Calculated properties

crystal & case & theory & remark & kinetic energy (KE) of the substrate atoms at a simulation time of 22.7 fs [eV] & kinetic energy (KE) of the substrate atoms at a simulation time of 28.2 fs [eV] & kinetic energy (KE) of the substrate atoms at a simulation time of 32.8 fs [eV] & kinetic energy (KE) of the substrate atoms at a simulation time of 36.6 fs [eV] & kinetic energy (KE) of the substrate atoms at a simulation time of 43.8 fs [eV] & kinetic energy (KE) of the substrate atoms at a simulation time of 47.3 fs [eV] \\
\hline
bare W(100) & one impact of a neutral 8 eV He atom, incident along the normal, on a line that passes 0.35 Å from W 1.5 Å below the top and 1.87 Å from W 3.1 Å below the top, slab at 0 K, depths below the host's highest atom, negative above it & r²SCAN molecular dynamics & one trajectory, not a mean & 0.33 & 0.58 & 0.73 & 0.71 & 0.60 & 0.54 \\